Formula & Symmetry & Case & Theory & Formation energy E_f [eV] \\
\hline
monoclinic Al5As3Se3 & No. 6 & neutral missing Se atom (v_Se) (2-fold site), vs. pure elements, 33 atoms/cell & SevenNet-l3i5 (machine-learned potential) & 2.65 \\